r²SCAN run on interstitial H near the Al2SiO5/GaN(0001) interface, interface 2: amorphous Al2SiO5 on the (000-1) N-terminated face of GaN, site 2.8 Å into the Al2SiO5, bonded to 1 O at q = +1, to 1 Al at q = -1 (remark: one site in one model; shallow levels aren't counted; its depth differs with its charge) finished: q (E_VBM ≤ EF ≤ E_CBM, GaN) = 1 e
HISS run on Ga3-coordinated Se that takes the place of an N dangling-bond atom near the interface of Al2O3 deposited on GaN(0001), Al2O3/GaN interface 2, nitrogen-polar (000-1) orientation of the GaN, 1.2 Å into the GaN (remark: one site in one model; shallow levels aren't counted) finished: q (E_VBM ≤ EF ≤ E_CBM, GaN) = 0.00 e
r²SCAN run on C on N's site with added H near the interface of pseudomorphic Al0.25Ga0.75N on GaN(0001), Al0.25Ga0.75N/GaN interface 1, gallium-polar (0001) orientation of the GaN, 4.2 Å into the GaN (remark: one site in one model; shallow levels aren't counted) finished: q (E_VBM ≤ EF ≤ E_CBM, GaN) = 0.00 e